Formula, Functional, Remark, Electron barrier [eV], Hole barrier [eV]
C49-TiSi2 on AlSb(001), r²SCAN with HSE06 band edges, this method failed a lab check: a barrier's change between two contacts on one III–V crystal; this method failed a lab check: a barrier's change between two nitrides or other such compounds on Si or Ge, 0.89, 0.69